{"formula": "tetragonal ZrTaIr2", "sg": "P4/mmm", "xc": "optB88-vdW", "density of states within about 0.2 eV of the Fermi energy [states/eV per atom]": 0.805, "avg. Fermi velocity vF [10⁵ m/s]": 3.928}
{"formula": "monoclinic SrCa3Zn", "sg": "Cm", "xc": "r²SCAN", "density of states within about 0.2 eV of the Fermi energy [states/eV per atom]": 1.142}
{"formula": "(001) tetragonal Sc5CN4 surface", "sg": "I4/m", "case": "film thickness 6.7 Å", "xc": "TM", "density of states within about 0.2 eV of the Fermi energy [states/eV per atom]": 0.394}
{"formula": "(100) epsilon-Ag3Sn surface", "sg": "Pmmn", "case": "film thickness 7.2 Å", "xc": "LDA", "remark": "doubtful", "density of states within about 0.2 eV of the Fermi energy [states/eV per atom]": 0.311}
{"formula": "(101) tetragonal Ta4W5 surface", "sg": "I4/mmm", "case": "film thickness 6.1 Å", "xc": "r2SCAN+SOC", "density of states within about 0.2 eV of the Fermi energy [states/eV per atom]": 0.843}
{"formula": "(010) orthorhombic Nb2W2Mo surface", "sg": "Fmm2", "case": "film thickness 6.8 Å", "xc": "HSE06", "density of states within about 0.2 eV of the Fermi energy [states/eV per atom]": 0.761}
{"formula": "orthorhombic NaHg", "sg": "Cmcm", "xc": "GGA-PBEsol", "density of states within about 0.2 eV of the Fermi energy [states/eV per atom]": 0.367}
{"formula": "rhombohedral Co2Ag2Cu", "sg": "R3m", "xc": "vdW-DF-C09", "density of states within about 0.2 eV of the Fermi energy [states/eV per atom]": 1.022, "near-EF spin polarization [%]": -69.51, "maximum spin magnetic moment on a single atom [μ_B]": 1.719}